DFT results

1. bare Co(0001) slab, surface Co atom (bonded to 9 Co, and to C of the adsorbate; 0.1 Å above the adsorbate-free surface's top heavy atom; one of 5 alike) beside the adsorbed product of the step ZnEt* → Zn* + Et* (earlier: ZnEt2 dissociates at its bond to Et), coverage 1.19 per nm²: r2SCAN on r2SCAN+rVV10 geometries (remark: the product may have lower forms) Q_Bader of Co (ground state) 0.14 e, Bader charge of Co with the core hole (hole charge included) 0.01 e, local spin magnetic moment on Co in the ground state 1.84 μ_B, local spin moment ms(Co) with the core hole present 0.46 μ_B